DFT results

Compound; Symmetry; System; Method; Remark; E_form [eV/atom]; lab value
rhombohedral MgPbSSe; R3m; -; WC; -; -0.82; -
trigonal MoPtTe₄; P-3m1; -; rev-vdW-DF2; -; -0.14; -
monoclinic F₅MnNa; C2/c; -; PBE+U; -; -2.69; -
cubic lead(II) titanate; Pm-3m; Pmmm initial structure; DFT (PBEsol); -; -2.38; PbTiO3 (macedonite, P4mm): formation enthalpy -2.4847 eV/atom (298.15 K)
cubic ordered Ba₀.₇₅Ca₀.₂₅; Pm-3m; -; DFT-LDA; doubtful: it includes the strain energy of another functional's geometry; 0.10; -
orthorhombic ordered Hf₀.₅Ti₀.₅OsAs; Amm2; -; DFT (PBEsol); doubtful: it includes the strain energy of another functional's geometry; -0.49; -
monoclinic Co₂PdRuSi₈; P2/m; -; DFT (PBEsol); -; -0.45; -
orthorhombic ordered SrHf₀.₅Zr₀.₅O₃; Pmm2; -; MACE-MPA-0 (machine-learned potential); -; -3.44; -